r2SCAN predicts that heavily mercury-doped GaAs (F-43m, 1.4×10²¹ dopant atoms/cm³ on 6.25% of the gallium sites) (periodic charge-neutral doping, pristine r2SCAN lattice constants) (remark: not checked against measurements) has a calculated E_g(strained) − E_g(unstrained) for the dopant-induced lattice strain alone of -0.104 eV.